Calculated properties

Within r²SCAN+D3(BJ), CH3N3O2Se in P-1 (+1.6% biaxial strain in the (010) plane, other dimensions held) is found to have a calculated lowest direct bandgap of 3.948 eV.
alpha-KrF2 was studied in r²SCAN+D3(BJ), where its calculated lowest direct bandgap equals 3.517 eV.
K2Rb2TeSe in Imma was studied in HSE06, where its calculated lowest direct bandgap equals 2.874 eV.
Sc2O3 in C2/m (+2.4% shear strain between [001] and [010]) was studied in r2SCAN, where its calculated lowest direct bandgap equals 4.473 eV. In the lab, unstrained Sc2O3 (Ia-3) shows a band gap of 5.7 eV.